Ba2Bi2S5 [C2/m]; MACE-MPA-0 (machine-learned potential); formation energy: -1.11 eV/atom
Sc4PtCu2Al [R-3m]; HSE06 (remark: doubtful: it includes the strain energy of another functional's geometry); formation energy: -0.67 eV/atom
Sr2Ga2Al [C2/m]; WC (remark: doubtful: it includes the strain energy of another functional's geometry); formation energy: -0.49 eV/atom
ZrPdSb [Pnma]; PET-OMAD-S (machine-learned potential); formation energy: -0.80 eV/atom